Computed values

Compound, Symmetry, Functional, Theoretical maximum bandgap in the neighbourhood of the Fermi energy [eV], Theoretical occupied-unoccupied gap [eV]
ordered PbTe0.25Se0.75, No. 221, HSE06, 0.554, 0.554
ordered Cd0.5Zn0.5Te, No. 156, r2SCAN+D4, 1.224, 1.224